Compound & Space group & Case & Method & Remark & Result & experimental value \\
\hline
hexagonal PbSn$_2$Ti$_3$Zr$_3$ & #189 & - & PET-OMat-S (machine-learned potential) & without LO-TO splitting & maximum zone-center phonon frequency (no LO-TO splitting) 257 cm-1 & - \\
monoclinic Mn$_2$Zr$_7$ & #12 & - & PET-OMat-S (machine-learned potential) & - & enthalpy of formation 0.0 eV atom⁻¹ & - \\
tetragonal Nb$_5$Pt$_2$ & #139 & - & DFT-LDA & - & calculated electronic band gap 0.0 eV & - \\
tetragonal cadmium bromide (CdBr$_2$) & #122 & - & r2SCAN meta-GGA & - & calculated minimum vertical band gap 3.154 eV & CdBr2 (R-3m): band gap 4.5 eV \\
monoclinic NiPt$_2$Ta$_3$ & #11 & - & DFT (PBEsol) & - & mean first-shell distance ⟨R⟩ for the Ta site 2.873 Å & - \\
hexagonal zinc selenide (ZnSe) & #194 & - & rMS-RPBEl & - & density of states within about 0.2 eV of the Fermi energy 0.126 states/eV per atom & - \\
cubic CrCu$_3$ & #221 & on the lattice of CrIr3 & r2SCAN meta-GGA & - & net magnetic moment μ 1.1 μ_B/atom & - \\
scheelite-type calcium molybdate & - & -1% biaxial strain in the (001) plane & DFT (PBEsol) & - & ε$_⊥$ (normal to the (001) plane) 0.803 % & - \\
rhombohedral O$_8$SbV$_3$Zn$_2$ & #166 & - & DFT (PBEsol) & not the ground state & bulk modulus B 154 GPa & - \\
W2MoCo3 & Pmm2 & at 1.5 GPa & r2SCAN meta-GGA & - & density of states within about 0.2 eV of the Fermi energy 1.076 states/eV per atom & - \\
UGa & Cmmm & started as Cmcm & r2SCAN meta-GGA & doubtful & net magnetic moment μ 1.0 μ_B/atom & - \\
tetragonal Ag$_2$MgSe$_4$Si & #121 & - & PET-OMat-S (machine-learned potential) & - & softest optical mode frequency at q = 0 (negative if unstable) 35.66 cm-1 & - \\